Formula	Symmetry	System	Method	Remark	Result
C11b MoSi2(110) homojunction with an interfacial hydrogen coverage of 7.1 atoms/nm²	-	stack order bottom → top, close-packed rows ∥	RPBE	the same calculation in r2SCAN missed its lab check; an idealized interface; a lower structure may exist	work of separation (at the weakest cut) 2.86 J/m²
reaction Al(N(CH3)2)Cl2* → Al(N(CH3)2)Cl* + Cl* on Al-terminated θ-CuAl2(001)	-	-	harmonic transition-state theory on r2SCAN+rVV10//rev-vdW-DF2	the same calculation in rev-vdW-DF2 missed its lab check on barriers	log10 of the forward rate constant in s⁻¹ (200 °C) 7.8; log10 of the forward rate constant in s⁻¹ (300 °C) 8.7; log10 of the forward rate constant in s⁻¹ (400 °C) 9.3; log10 of the backward rate constant in s⁻¹ (300 °C, per site at unit coverages) 9.4; log10 of the reaction probability per collision from the gas (300 °C) 0.0
Pd4S	P-421c	r2SCAN structure	HSE06 hybrid DFT	-	ballistic conductance per area (across the (001) plane) 0.271 ×10¹⁵ S/m²; ballistic conductance per area (across the (100) plane) 0.419 ×10¹⁵ S/m²; ballistic conductance per area (across the (110) plane) 0.439 ×10¹⁵ S/m²; ballistic conductance per area (across the (101) plane) 0.368 ×10¹⁵ S/m²; ballistic conductance per area (across the (111) plane) 0.398 ×10¹⁵ S/m²
gas-phase reaction SiH2I2 → SiHI + HI	-	-	optB88-vdW//PBE0-D3(BJ)	not checked against measurements	reaction enthalpy at 298 K 236.3 kJ/mol
the CsCl-type RuSi(110) / 4 atomic planes of hcp Ru(0001) / CsCl-type RuSi(110) junction	-	listed from the bottom up, matched at 8:15:8 surface cells, strained by up to 1.1%, close-packed rows parallel	LAK + Landauer transport	the same calculation in r2SCAN missed its lab check on sharp joins of pure metals; an idealized interface	specific resistance 7.63 fΩ m²; mean electron reflection probability 76.6 %; Landauer conductance per area 0.1004 ×10¹⁵ S/m²
Al-substituted rutile TiO2 (16-f.u. supercell, 2 Al_Ti, 1 oxygen vacancy)	-	lowest arrangement found, (110) film strained 50% of the way to the lattice of RuO2, space group Cm	DD-PBE0 on r2SCAN+rVV10 geometries	not checked against measurements; the rutile cell can't hold a distortion that may lower it; for one orientation of the dopants	calculated band gap 3.36 eV
tungsten carbide (WC)	P-6m2	Ni diffusing by the vacancy mechanism, replacing carbon, with a carbon-site vacancy as its partner	RPBE on r2SCAN geometries	not checked against measurements; activation energies built on it missed their lab check	migration barrier (within the (001) plane) 2.34 eV; upper bound on the migration barrier (in all three dimensions) 4.40 eV; top of the highest hop in which the guest moves (above the lowest guest-vacancy pair) 0.14 eV
gaseous MnO(OH)2	-	name: dihydroxooxomanganese	ωB97M-V//ωB97X-D3(BJ)	spin-contaminated	O 2p share of the orbital emptied by vertical ionization 74 %; Mn 3d share of the orbital emptied by vertical ionization 25 %; root-mean-square radius of the orbital emptied by vertical ionization 1.2 Å
monoclinic (P21/c) ZrO2	-	clamped to the polar phase's (111) plane at 0% biaxial strain, in its own lowest orientation	GGA-PBEsol	not checked against measurements; the monoclinic phase is strongly distorted	energy relative to the polar Pca21 film 36.7 meV per formula unit
the gas-phase ion-pair formation e⁻ + Ni(CO)2(OH2) → Ni(CO)(OH2)⁻ + CO⁺ + e⁻	-	-	B2GP-PLYP-D3(BJ)//ωB97X-D3(BJ)	not checked against measurements	thermochemical threshold energy at 0 K 15.12 eV
wurtzite zinc oxide	-	pair made of O-site S and the Zn vacancy, net charge 0 e	r2SCAN meta-GGA	-	Bader charge of O (one atom 2.0 Å from the defect's centre) -1.12 e; Bader charge of Zn (mean over 2 atoms 2.4 Å from the defect's centre) 1.16 e; Bader charge of O (mean over 2 atoms 2.8 Å from the defect's centre) -1.24 e; Bader charge of Zn (one atom 3.0 Å from the defect's centre) 1.22 e; Bader charge of Zn (one atom 3.1 Å from the defect's centre) 1.27 e; Bader charge of Zn (mean over 2 atoms 3.4 Å from the defect's centre) 1.28 e
bare W(100) surface	-	one impact of a neutral 15 eV He atom, incident along the normal, on a line that passes 1.18 Å from W at the top and 1.37 Å from W 1.5 Å below the top, slab at 0 K	r2SCAN molecular dynamics	one trajectory, not a mean	kinetic energy of the atoms that stay (at the run's end, after 272 fs) 3.62 eV; gain in potential energy (at the run's end, after 272 fs) 9.90 eV; energy carried off by the damping that stands for the surrounding solid (at the run's end, after 272 fs) 1.72 eV
bare Ru(0001) versus hydroxylated monoclinic ZrO2(-111), with 4.5 bridging OH per nm²	-	initial uptake of tricarbonyl(trimethylenemethane)ruthenium after the inhibitor butylphosphonic acid (100 Pa; a full layer wherever it stays), precursor at 10 Pa	transition-state theory on rev-vdW-DF2//r2SCAN+rVV10 (no better than guessing on published processes)	this method missed its lab check on sticking probabilities; first steps on ideal surfaces, not a film's selectivity; this approach missed its lab check on selectivity; uptake on Ru(0001) is rough; uptake on ZrO2 is rough	log10 of the uptake rate on Ru(0001) over that on ZrO2 (150 °C) -42.5; log10 of the uptake rate on Ru(0001) over that on ZrO2 (250 °C) -34.7
CH3C(CH)CH* on Al/Rh-terminated RhAl(110)	-	-	rev-vdW-DF2	-	net Bader charge on the adsorbate -1.26 e; work function change on adsorption (one adsorbate per 1.01 nm²) -0.59 eV; highest harmonic wavenumber of the adsorbate 3025 cm-1
Ga/Ta co-substituted Pca2₁ Hf0.5Zr0.5O2 (Ga on 6.25% of cation sites, Ta on 6.25% of cation sites)	-	at zero stress, one Hf14Zr14Ga2Ta2O64 SQS realization, spatially uniform switching, roles of polar and spacer layers exchanged	HSE06 on r2SCAN+rVV10 geometries	another path to the same state is lower	calculated band gap (at the transition state) 5.69 eV
hexagonal La2O3	P-3m1	Mn on La's site, in its lowest form at each charge	DD-r2SCAN	the supercell may bias an open shell's anisotropy; not checked against measurements	lowest principal value of the elastic dipole (positive if it expands the crystal) (charge -1, Fermi level at the valence band top) -4.4 eV; middle principal value of the elastic dipole (positive if it expands the crystal) (charge -1, Fermi level at the valence band top) -4.4 eV; highest principal value of the elastic dipole (positive if it expands the crystal) (charge -1, Fermi level at the valence band top) -0.5 eV
gas-phase reaction MnCp(CO)2(NCMe) → MnCp(CO)2 + MeCN	-	NCMe: acetonitrile	a collision-limit estimate on ωB97M-V//PBE0-D3(BJ)	not checked against measurements; unsure, as CCSD(T) disagrees; a ground state's spin is unsure	log10 of an upper bound on the high-pressure rate constant in s⁻¹ (200 °C) 7.9; log10 of an upper bound on the high-pressure rate constant in s⁻¹ (300 °C) 9.8; log10 of an upper bound on the high-pressure rate constant in s⁻¹ (400 °C) 11.2
Si(100)-(2×1):H with one H per dimer atom	-	reaction Ru(chd)(CO)3 → Ru(chd)(CO)2* + CO (Ru(chd)(CO)3 = tricarbonyl(1,3-cyclohexadiene)ruthenium), 1.18 nm² surface unit cell, gas-phase pressure of 10 Pa	transition-state theory on r2SCAN+rVV10	this method missed its lab check on sticking probabilities	Arrhenius activation energy of the reaction from the adsorbed state (250 °C) 1.50 eV; log10 of the prefactor of the reaction from the adsorbed state in s⁻¹ (250 °C) 13.7; log10 of the rate constant of the reaction from the adsorbed state in s⁻¹ (250 °C) -0.8; log10 of the reverse rate constant in s⁻¹ (250 °C) 4.8; log10 of the reaction probability per collision (250 °C) -15.0
amorphous Ga2O3 (a-Ga2O3)	-	O atom (bonded to 4 Ga at 1.93 to 2.10 Å), pristine, quenched model 3	r2SCAN meta-GGA	such values missed their lab check; a learned potential made the glass	quadrupole coupling C_Q of ¹⁷O 3.40 MHz; field-gradient asymmetry η 0.30
an O vacancy with added 2 H near the interface of amorphous Al2O3 on amorphous InGaZn4O7	-	5.2 Å into the amorphous Al2O3 from interface 1	r2SCAN meta-GGA	one site in one model; a nearby site is lower; a lower state of another sort isn't counted; includes a wider rearrangement of the stack; a lower structure may be missing; the passivant doesn't stay bonded at the defect; an unsure charge correction; not checked against measurements	passivation reaction energy (negative if exothermic) exchanging atoms with H2 molecules (Fermi level at mid-gap of amorphous InGaZn4O7) -1.58 eV
methylated amorphous SiO2 (a model of SiOCH), with 2.8 Si-CH3 and 1.4 OH per nm²	-	reaction OH* + CF3COOH → O2CCF3* + H2O, 1.45 nm² cell	ωB97M-V//r2SCAN+rVV10	not checked against measurements; one patch of a glass that a learned potential made; the slab may have a lower form	reaction energy (from the separated reactants to the adsorbed products) -0.44 eV; reaction energy (from the separated reactants to the separated products) -0.07 eV; desorption energy of the gaseous product 0.37 eV
amorphous In-Ga-Zn oxide (In:Ga:Zn = 4:1:1)	-	O atom (bonded to 3 In and 1 Zn; 3.61 Å from the defect) at interstitial H (charge +1; as a hydroxyl; nearest metals Zn at 2.4 Å, In at 2.5 Å, In at 2.6 Å, In at 2.7 Å and In at 2.7 Å)	HSE06 on r2SCAN geometries	such values missed their lab check; a learned potential made the glass	quadrupole coupling C_Q of ¹⁷O -3.14 MHz
a-SiOC (9 at.% C, H-free, Si42C10O64 supercell)	-	one N2 molecule	transition-state theory on rev-vdW-DF2 on r2SCAN+rVV10 geometries	not checked against measurements; the glass is a bond-switching model; for the intact gas, which may also react with the glass; uncertain by an order of magnitude or more; a real film may be far more permeable; in some cells the top is approximate, as no saddle converged	log10 of the permeability in mol/(m s Pa) (dilute gas, 25 °C, median over 5 cells) -29.0; log10 of the permeability in mol/(m s Pa) (dilute gas, 200 °C, median over 5 cells) -23.8; log10 of the permeability in mol/(m s Pa) (dilute gas, 400 °C, median over 5 cells) -21.1; log10 of the permeability in mol/(m s Pa) (dilute gas, 900 °C, median over 5 cells) -18.3
YPd2Ge	Pnma	r2SCAN structure, axes c < b < a	r2SCAN + spin-orbit coupling + Boltzmann transport with a constant mean free path	the same calculation in r2SCAN missed its lab check; so anisotropic that a polycrystal's value can lie far from the mean	ordinary weak-field Hall coefficient at 295 K (negative if electron-like) (field along a) -1.86 ×10⁻¹⁰ m³/C; ordinary weak-field Hall coefficient at 295 K (negative if electron-like) (field along b) 3.61 ×10⁻¹⁰ m³/C; ordinary weak-field Hall coefficient at 295 K (negative if electron-like) (field along c) -12.4 ×10⁻¹⁰ m³/C; ordinary weak-field Hall coefficient at 295 K (negative if electron-like) (averaged over directions) -3.56 ×10⁻¹⁰ m³/C